First-principles data

We ran DFT (PBEsol) on the rhombohedral HfTiC2 (10-10) surface (space group R-3m, No. 166) (4.6 Å thick) and found that its density of states N(E) averaged over approximately E_F ± 0.2 eV is 0.742 states/eV per atom. When Ga6P2NAs3 (space group P31m) is calculated with DFT (PBEsol) (remark: doubtful: it includes the strain energy of another functional's geometry), the ΔE_f is -0.28 eV per atom. We ran DFT (PBEsol) on the rhombohedral MgNiO2 (11-20) surface (space group R-3m, No. 166) (7.4 Å thick) and found that its surface energy is 1.96 J/m². We ran rVV10 on a two-dimensional structure of monoclinic Bi3SbSeTe5 (space group Cm, No. 8) (1-layer) and found that its calculated VBM–CBM gap is 0.82 eV.